Calculated properties

[the study of doping limits (r2SCAN, against HSE06's band edges)] Mg4Cd3Se2S5 in I-4m2: p-type dopability limit above the valence band edge = -0.15 eV, n-type Fermi-level pinning position below the conduction band edge = -0.31 eV, larger of the n-type and p-type doping limits = -0.15 eV
[the study of doping limits (r2SCAN+rVV10, against HSE06's band edges)] MgZn3O4 in Pmc21: p-type dopability limit above the valence band edge = -0.05 eV, n-type Fermi-level pinning position below the conduction band edge = -1.51 eV
[the study of doping limits (r2SCAN, against HSE06's band edges)] rutile TiO2 in P42/mnm: p-type dopability limit above the valence band edge = 1.24 eV, n-type Fermi-level pinning position below the conduction band edge = -0.35 eV
[the study of doping limits (r2SCAN, against HSE06's band edges)] Mg3Ga4Al2Te12 in C2: p-type dopability limit above the valence band edge = 0.74 eV, n-type Fermi-level pinning position below the conduction band edge = 0.81 eV, lower of the n-type and p-type doping limits = 0.74 eV
[the study of doping limits (r2SCAN+rVV10, against HSE06's band edges)] Ba2BiInS5 in Cmc21: p-type dopability limit above the valence band edge = -0.02 eV, n-type Fermi-level pinning position below the conduction band edge = 0.23 eV
[the study of doping limits (r2SCAN+rVV10, against HSE06's band edges)] Y4PoTe5 in F222: p-type dopability limit above the valence band edge = 0.29 eV, n-type Fermi-level pinning position below the conduction band edge = -0.91 eV
[the study of doping limits (r2SCAN, against HSE06's band edges)] Bi4O7 in P-1: p-type dopability limit above the valence band edge = 0.61 eV
[the study of doping limits (r2SCAN, against HSE06's band edges)] Rb2SnP2 in Ibam: p-type dopability limit above the valence band edge = 0.18 eV, n-type Fermi-level pinning position below the conduction band edge = -0.04 eV